Computed values

Crystal  Symmetry  Case  Theory  Remark  Result
NbZn2  No. 227  -  PBE  doubtful  total DOS at the Fermi energy 0.364 states/eV per atom
SbGaSe2Te  -  sheet  LDA  -  total DOS at the Fermi energy 0.125 states/eV per atom
Gd2Au2GaSb  P-6m2  -  r2SCAN  -  total DOS at the Fermi energy 0.456 states/eV per atom; maximum spin magnetic moment on a single atom 7.116 μB
LuNbC2  No. 166  -  PBE  -  total DOS at the Fermi energy 0.166 states/eV per atom; ⟨v_F⟩ 5.163 10⁵ m/s
BaAu5  No. 191  -  WC  -  total DOS at the Fermi energy 0.495 states/eV per atom
MnCo  No. 123  under biaxial strain of -1% in the (110) plane  LDA (VWN)  -  total DOS at the Fermi energy 1.362 states/eV per atom; ⟨v_F⟩ 3.110 10⁵ m/s; spin polarisation in the vicinity of the Fermi level 5.84 %; maximum spin magnetic moment on a single atom 0.492 μB
Mn2AsBr  No. 156  P = 2 GPa  rVV10  -  total DOS at the Fermi energy 0.519 states/eV per atom; ⟨v_F⟩ 1.632 10⁵ m/s; maximum spin magnetic moment on a single atom 3.322 μB
GaS  F-43m  -  r2SCAN  -  total DOS at the Fermi energy 0.834 states/eV per atom; ⟨v_F⟩ 3.706 10⁵ m/s
LaYPt4Ga4  No. 99  -  PBEsol  doubtful  total DOS at the Fermi energy 0.646 states/eV per atom
TiNi  No. 129  -  PBEsol  -  total DOS at the Fermi energy 1.152 states/eV per atom; ⟨v_F⟩ 2.062 10⁵ m/s
δ-AuSn  -  -  PBE  -  total DOS at the Fermi energy 0.329 states/eV per atom; ⟨v_F⟩ 11.65 10⁵ m/s
simple cubic Ge  -  -  PBE  -  total DOS at the Fermi energy 0.506 states/eV per atom; C44 10.80 GPa
Fe4Ni  No. 12  under biaxial strain of +3% in the (100) plane  PBE  -  total DOS at the Fermi energy 0.869 states/eV per atom; spin polarisation in the vicinity of the Fermi level -63.52 %; maximum spin magnetic moment on a single atom 2.638 μB; ΔE vs. the undeformed cell 8.236 meV per atom; mean in-plane stress σ_∥ (positive = tensile) 1.932 GPa
Ta2NbC3  P-3m1  -  LDA  -  total DOS at the Fermi energy 0.290 states/eV per atom
AlBiFe2O6  No. 146  -  PBEsol  -  total DOS at the Fermi energy 0.538 states/eV per atom; spin polarisation in the vicinity of the Fermi level -100 %; maximum spin magnetic moment on a single atom 3.640 μB
Ta5Nb  No. 10  uniaxial strain ∥ [001]: -1.2%  revPBE  -  total DOS at the Fermi energy 1.237 states/eV per atom
WC-type VN  P-6m2  -  PBEsol  -  total DOS at the Fermi energy 0.137 states/eV per atom
Hf3Ti3PtAl2  No. 38  -  PBEsol  -  total DOS at the Fermi energy 0.956 states/eV per atom
YAl2Si2  P-3m1  at 2 GPa  PBE  -  total DOS at the Fermi energy 0.322 states/eV per atom
TaTi2MoCN3  P3m1  -  r2SCAN  -  total DOS at the Fermi energy 0.333 states/eV per atom; spin polarisation in the vicinity of the Fermi level -13.22 %; maximum spin magnetic moment on a single atom 0.561 μB
CoSb6S2  P-62m  -  PBEsol  -  total DOS at the Fermi energy 0.752 states/eV per atom
NbSi4C5  No. 119  -  GFN1-xTB (tight binding)  -  total DOS at the Fermi energy 0.570 states/eV per atom
ZnCuO2  P4/mmm  -  PBEsol  -  total DOS at the Fermi energy 0.357 states/eV per atom; ⟨v_F⟩ 4.735 10⁵ m/s
Ti2CGe MAX phase  No. 194  uniaxial strain ∥ [0001]: -2.25%  PBEsol  doubtful  total DOS at the Fermi energy 0.389 states/eV per atom
Mn3Co3AsP2  No. 189  +4.5% shear deformation between [1-100] and [11-20]  PW91  -  total DOS at the Fermi energy 0.526 states/eV per atom; spin polarisation in the vicinity of the Fermi level -32.60 %; maximum spin magnetic moment on a single atom 2.879 μB
Mn  No. 229  -  rSCAN  -  total DOS at the Fermi energy 1.889 states/eV per atom; ⟨v_F⟩ 3.649 10⁵ m/s
Ta2MoHg  No. 225  -  LDA  -  total DOS at the Fermi energy 0.349 states/eV per atom; ⟨v_F⟩ 2.846 10⁵ m/s
ErZrC2  No. 166  -  PBE+U  -  total DOS at the Fermi energy 0.430 states/eV per atom; ⟨v_F⟩ 6.667 10⁵ m/s; spin polarisation in the vicinity of the Fermi level -3.53 %; maximum spin magnetic moment on a single atom 2.992 μB
TaNbSi2  No. 166  -  PBEsol  -  total DOS at the Fermi energy 0.619 states/eV per atom; ⟨v_F⟩ 5.594 10⁵ m/s
VMoSe3S  P3m1  at 2 GPa  LDA  -  total DOS at the Fermi energy 0.605 states/eV per atom; spin polarisation in the vicinity of the Fermi level -11.93 %; maximum spin magnetic moment on a single atom 0.198 μB
AgAl  No. 59  under biaxial strain of +2.4% in the (010) plane  r2SCAN  -  total DOS at the Fermi energy 0.228 states/eV per atom
Fe4Co4CN  No. 123  -  PBE  -  total DOS at the Fermi energy 1.135 states/eV per atom; spin polarisation in the vicinity of the Fermi level -24.27 %; maximum spin magnetic moment on a single atom 1.933 μB